Computed values

hexagonal ordered Mg0.5Zn0.5 (P-6m2, #187) / LDA / density of states N(E) averaged over approximately EF ± 0.2 eV 0.296 states/eV per atom / Fermi velocity averaged over the Fermi surface 11.03 10⁵ m/s
hexagonal TaHfC2 (P-6m2, #187), on the lattice of TaNbC2 / PBE / density of states N(E) averaged over approximately EF ± 0.2 eV 0.269 states/eV per atom / Fermi velocity averaged over the Fermi surface 6.300 10⁵ m/s
tetragonal MoGaAs (I4mm, #107), +1.6% biaxial strain in the (110) plane / LDA / density of states N(E) averaged over approximately EF ± 0.2 eV 0.249 states/eV per atom / Fermi velocity averaged over the Fermi surface 3.645 10⁵ m/s / total energy per atom referenced to zero strain 9.457 meV/atom / average in-plane stress (tensile positive) 6.113 GPa
SrSnSe2Te, 2D sheet / WC / density of states N(E) averaged over approximately EF ± 0.2 eV 0.987 states/eV per atom
orthorhombic CuAlSe2 (copper aluminum selenide) (Amm2, #38) / r2SCAN / density of states N(E) averaged over approximately EF ± 0.2 eV 0.181 states/eV per atom / Fermi velocity averaged over the Fermi surface 8.585 10⁵ m/s
HfTi3N4 (Cmmm), +0.75% shear strain between [100] and [010] / PBE / density of states N(E) averaged over approximately EF ± 0.2 eV 0.417 states/eV per atom
orthorhombic Ti4CN3 (Cmmm, #65), -0.5% biaxial strain in the (100) plane / TPSS / density of states N(E) averaged over approximately EF ± 0.2 eV 0.360 states/eV per atom
tetragonal Nb2Zr2N3 (I4/mmm, #139), +3.6% uniaxial strain along [110] / r2SCAN / density of states N(E) averaged over approximately EF ± 0.2 eV 0.442 states/eV per atom
CaZn2Cu3 (Cmmm) / PW91 (remark: doubtful: the k-mesh, or the interpolation on it, may be too coarse) / density of states N(E) averaged over approximately EF ± 0.2 eV 0.453 states/eV per atom
rhombohedral chromium sesquiselenide, -1.2% biaxial strain in the (0001) plane / WC (remark: doubtful) / density of states N(E) averaged over approximately EF ± 0.2 eV 0.192 states/eV per atom / DOS spin polarization near EF 99.05 %
LiCo2GaO4 (C2/m) / PBE (remark: doubtful) / density of states N(E) averaged over approximately EF ± 0.2 eV 0.080 states/eV per atom
monoclinic TaNb5 (P2/m, #10), on the lattice of TaW5 / RPBE / density of states N(E) averaged over approximately EF ± 0.2 eV 1.268 states/eV per atom
hexagonal MoRu (P-6m2, #187), -2.4% biaxial strain in the (0001) plane / LDA / density of states N(E) averaged over approximately EF ± 0.2 eV 0.791 states/eV per atom / Fermi velocity averaged over the Fermi surface 5.803 10⁵ m/s
trigonal VSnS2Se2 (P3m1, #156) / LDA / density of states N(E) averaged over approximately EF ± 0.2 eV 0.410 states/eV per atom / DOS spin polarization near EF 65.26 % / largest local magnetic moment (spin contribution) 1.080 μB
W2MoCrN4 (Cm), +1.5% biaxial strain in the (100) plane, other dimensions held / PBEsol (remark: doubtful) / density of states N(E) averaged over approximately EF ± 0.2 eV 0.517 states/eV per atom
C54 titanium digermanide / r²SCAN+rVV10 / density of states N(E) averaged over approximately EF ± 0.2 eV 0.340 states/eV per atom
Hf3V2N5 (R-3m), +3% biaxial strain in the (0001) plane, other dimensions held / rev-vdW-DF2 / density of states N(E) averaged over approximately EF ± 0.2 eV 0.548 states/eV per atom
MnSbTe3 (C2/m) / r²SCAN+rVV10 (remark: doubtful) / density of states N(E) averaged over approximately EF ± 0.2 eV 0.240 states/eV per atom
IrAsI, sheet, -1.5% biaxial strain in its plane / WC / density of states N(E) averaged over approximately EF ± 0.2 eV 0.826 states/eV per atom
CaCdZnSb2 (P3m1), +2% biaxial strain in the (0001) plane / PBE / density of states N(E) averaged over approximately EF ± 0.2 eV 0.059 states/eV per atom / total energy per atom referenced to zero strain 5.326 meV/atom / average in-plane stress (tensile positive) 1.560 GPa
tetragonal Pb2ZrRuO6 (I4/m, #87) / PBEsol / density of states N(E) averaged over approximately EF ± 0.2 eV 0.298 states/eV per atom / DOS spin polarization near EF -91.49 % / largest local magnetic moment (spin contribution) 1.053 μB
θ-TaN (P-6m2), +0.8% uniaxial strain along [1-100] / vdW-DF / density of states N(E) averaged over approximately EF ± 0.2 eV 0.032 states/eV per atom / total energy per atom referenced to zero strain 1.166 meV/atom / tension-positive uniaxial stress 4.179 GPa
rhombohedral TaCr3Si4 (R3, #146), +2% uniaxial strain along [0001] / revPBE / density of states N(E) averaged over approximately EF ± 0.2 eV 0.933 states/eV per atom / total energy per atom referenced to zero strain 4.388 meV/atom / tension-positive uniaxial stress 5.132 GPa
NaCl-type indium(II) selenide / r²SCAN+D3(BJ) / density of states N(E) averaged over approximately EF ± 0.2 eV 0.472 states/eV per atom / Fermi velocity averaged over the Fermi surface 8.658 10⁵ m/s
rhombohedral Zr5C2O3 (R-3m, #166), on the lattice of Zr5C2N3 / PBEsol / density of states N(E) averaged over approximately EF ± 0.2 eV 0.415 states/eV per atom
rhombohedral MnBi2P2I2 (R-3m, #166), -1.5% biaxial strain in the (0001) plane / LDA (VWN) (remark: doubtful) / density of states N(E) averaged over approximately EF ± 0.2 eV 0.228 states/eV per atom / DOS spin polarization near EF -11.06 %
hexagonal CdIn2SnO6 (P-6m2, #187) / r2SCAN / density of states N(E) averaged over approximately EF ± 0.2 eV 0.087 states/eV per atom
orthorhombic Si2CGe (Pmn21, #31) / PBEsol / density of states N(E) averaged over approximately EF ± 0.2 eV 0.133 states/eV per atom
antifluorite dimagnesium plumbide, +3% uniaxial strain along [001] / PW91 / density of states N(E) averaged over approximately EF ± 0.2 eV 0.109 states/eV per atom / total energy per atom referenced to zero strain 3.484 meV/atom / tension-positive uniaxial stress 1.187 GPa
TaWN2 (P3m1), +0.8% biaxial strain in the (0001) plane / PBEsol / density of states N(E) averaged over approximately EF ± 0.2 eV 0.621 states/eV per atom / total energy per atom referenced to zero strain 1.415 meV/atom / average in-plane stress (tensile positive) 2.151 GPa
AuBi3 (P4/mmm) / PBEsol (remark: doubtful) / density of states N(E) averaged over approximately EF ± 0.2 eV 0.413 states/eV per atom / Fermi velocity averaged over the Fermi surface 10.96 10⁵ m/s / energy relative to the Fm-3m phase -3.04 meV/atom
orthorhombic AuAg2Sb2 (Aea2, #41) / PBEsol (remark: doubtful) / density of states N(E) averaged over approximately EF ± 0.2 eV 0.282 states/eV per atom